DFT results

## shorted MIM capacitor with a wurtzite Al0.67Sc0.33N(0001) dielectric and Al(111) electrodes, 8 cation planes thick, ordered alloy with zigzag chains of the rarer cation, fcc Al strained to fit the film, abrupt single-domain model, with 1/3 H added for each outermost cation at its top interface, at the top electrode
LDA on r2SCAN+rVV10 geometries results
remark: the same calculation in r2SCAN+rVV10 missed its lab check; an electrode reconstructed; includes any change in the interface's bonding
change in the electron barrier on polarization switching (pointing away from the electrode minus toward it): 0.15 eV

## short-circuited SrRuO3/PbTiO3/SrRuO3 (001) capacitor with a tetragonal P4mm film and RuO2-terminated electrodes, 17-cation-layer film, PbO termination, biaxial epitaxial strain of -2%, SrRuO3 (cubic perovskite) strained to the film lattice, abrupt monodomain model
r2SCAN+rVV10 results
remark: this method missed its lab check; sensitive to spin; carriers spilled into the film in r2SCAN+rVV10, so barriers and fields reflect a pinned band edge, not the interface; includes any change in the interface's bonding
change in the electron barrier on polarization switching (pointing away from the electrode minus toward it): 1.85 eV
change in the electron barrier on polarization switching (pointing away from the electrode minus toward it, scaled to a thick film): 2.23 eV
effective screening length: 0.089 Å

## zero-bias MIM junction of FE Hf0.5Zr0.5O2(001) (Pca2_1) with W(110) on both sides, thickness 8 cation layers, ordered alloy, in-plane biaxial strain +1%, bcc-W strained to the film's lattice, single domain, abrupt interfaces, cubic fluorite as the polarization reference
PBEsol with a finer k-mesh on r2SCAN+rVV10 geometries results
remark: the same calculation in r2SCAN+rVV10 missed its lab check; includes any change in the interface's bonding
change in the electron barrier on polarization switching (pointing away from the electrode minus toward it): -0.27 eV

## a shorted capacitor of polar (Pca21) Hf0.5Zr0.5O2 (001) between Mo(110) electrodes, 8 cation planes thick, ordered alloy, bcc Mo strained to fit the film, abrupt single-domain model, polarization counted from cubic fluorite, with W in place of all the outermost cations and 1 O added for each outermost cation at its top interface, at the bottom electrode
r2SCAN+rVV10 results
remark: this method missed its lab check; includes any change in the interface's bonding
change in the electron barrier on polarization switching (pointing away from the electrode minus toward it): 0.21 eV
change in the electron barrier on polarization switching (pointing away from the electrode minus toward it, scaled to a thick film): 0.23 eV
effective screening length: 0.019 Å